Simulation summary

[rev-vdW-DF2] HCOOH on Ir(211) precovered with C5HF6O2 (hfac) at 1.6 per nm², 1.82 nm² cell, hfac: hexafluoroacetylacetonate: shortest bond from adsorbate O to surface Ir = 2.12 Å, longest O-C bond length within the adsorbate = 1.30 Å, C-H bond length within the adsorbate = 1.10 Å, O-H bond length within the adsorbate = 1.02 Å